Calculated properties

Calculations on a bilayer of α-In2Se3-type Al2Te3 (fourfold side down) on α-In2Se3-type Al2Te3 (fourfold side up) in AcBbA CbBaC stacking (sites labeled bottom to top, uppercase for anions and lowercase for cations) with optB86b-vdW (remark: not checked against measurements; sensitive to the choice of valence shells) yield an energy relative to AcBbA BaAcB stacking of -6.00 meV per unit cell and an interlayer spacing between the facing atomic planes of 3.447 Å.